Computed values

L12 FeNi3 (Pm-3m), Cr at infinite dilution by DFT (r2SCAN) (remark: it replaces Fe; with a chemical potential of -0.51 eV for the replaced atom) → solution energy E_sol (elemental solute reference) 0.02 eV
cubic TaC, Pd at infinite dilution by DFT (r2SCAN) (remark: it replaces Ta; with a chemical potential of -1.38 eV for the replaced atom) → solution energy E_sol (elemental solute reference) 3.43 eV
Co3GaAl3 (R-3m), Cu at infinite dilution by DFT (r2SCAN) (remark: it replaces Co; with a chemical potential of -0.84 eV for the replaced atom) → solution energy E_sol (elemental solute reference) -0.21 eV
CrNiSi (Pnma), As at infinite dilution by DFT (r2SCAN) (remark: it replaces Si; with a chemical potential of -0.9 eV for the replaced atom) → solution energy E_sol (elemental solute reference) -0.57 eV
LaRh3Si2 (Imma), Ba at infinite dilution by DFT (r2SCAN) (remark: it replaces La; with a chemical potential of -2.14 eV for the replaced atom) → solution energy E_sol (elemental solute reference) -0.61 eV
orthorhombic perovskite CaRuO3, Co at infinite dilution by DFT (r2SCAN) (remark: it replaces Ru; with a chemical potential of -1.4 eV for the replaced atom) → solution energy E_sol (elemental solute reference) -1.87 eV
TaRu7 (P-6m2), Mn at infinite dilution by DFT (r2SCAN) (remark: it replaces Ta; with a chemical potential of -1.07 eV for the replaced atom) → solution energy E_sol (elemental solute reference) -0.13 eV
Cr2AlC MAX phase (P63/mmc), Ru at infinite dilution by DFT (r2SCAN) (remark: it replaces Cr; with a chemical potential of -0.06 eV for the replaced atom) → solution energy E_sol (elemental solute reference) 0.24 eV
Rh2Al5 (P63/mmc), Si at infinite dilution by DFT (r2SCAN) (remark: it replaces Al; with a chemical potential of -0.3 eV for the replaced atom) → solution energy E_sol (elemental solute reference) 0.45 eV
WCo3 (P-6m2), In at infinite dilution by DFT (r2SCAN) (remark: it replaces Co; Another defect let the crystal relax to a form that is 4 meV per atom lower, so the crystal may be unstable, though in a metal so small a gain may come from the sampling of k-points; with a chemical potential of 0.0 eV for the replaced atom) → solution energy E_sol (elemental solute reference) 0.01 eV
hexagonal Mn3Ga, Si at infinite dilution by DFT (r2SCAN) (remark: it replaces Ga; with a chemical potential of -0.61 eV for the replaced atom) → solution energy E_sol (elemental solute reference) -0.58 eV
bct In, Ti at infinite dilution by DFT (r2SCAN) (remark: it replaces In) → solution energy E_sol (elemental solute reference) 0.23 eV, solution energy at the solubility limit 1.11 eV, ΔV -18.1 Å³ per solute atom, impurity moment μ_imp 1.5 Bohr magnetons